DFT results

DFT (LDA) predicts that Al3P2As in I-4m2 has a hole conductivity effective mass (directional harmonic mean) of 0.306 m₀, a G_Hill of 47.08 GPa, an aggregate Young's modulus Y (VRH) of 119.0 GPa, a single-crystal elastic constant C11 of 156.2 GPa and a single-crystal elastic constant C12 of 33.35 GPa. DFT (r2SCAN) gives Ge3Se2Te in #15 (remark: doubtful: the gap is so narrow that the bands may be inverted) a hole conductivity effective mass (directional harmonic mean) of 0.026 m₀. DFT (PBEsol) predicts that B7N4P3 in #119 (remark: doubtful) has a hole conductivity effective mass (directional harmonic mean) of 0.313 m₀. hybrid DFT (HSE06) predicts that Rb2Li2SeTe in P4mm (remark: doubtful) has a hole conductivity effective mass (directional harmonic mean) of 0.850 m₀. mBJ gives Cs4ZnP2 in #166 a hole conductivity effective mass (directional harmonic mean) of 1.676 m₀. vdW-DF3-opt2 gives Zn3HgS3Se in #6 a hole conductivity effective mass (directional harmonic mean) of 0.212 m₀. DFT (r2SCAN) predicts that Na2YBiSe4 in #10 has a hole conductivity effective mass (directional harmonic mean) of 0.473 m₀. LDA+U gives MgLa2SiO6 in #148 a hole conductivity effective mass (directional harmonic mean) of 1.755 m₀, a G_Hill of 48.96 GPa, an aggregate Young's modulus Y (VRH) of 135.3 GPa, a single-crystal elastic constant C11 of 263.2 GPa and a single-crystal elastic constant C12 of 187.0 GPa. rVV10 gives CsTlZrBr6 in #146 (remark: doubtful) a hole conductivity effective mass (directional harmonic mean) of 1.352 m₀. HISS predicts that RbCdIrBr5Cl in #1 (remark: doubtful) has a hole conductivity effective mass (directional harmonic mean) of 2.477 m₀. mTASK gives CuAgCdSnS2Te2 in #5 a hole conductivity effective mass (directional harmonic mean) of 0.290 m₀. SCAN predicts that InGaAl2Sb4 in #115 has a hole conductivity effective mass (directional harmonic mean) of 0.100 m₀.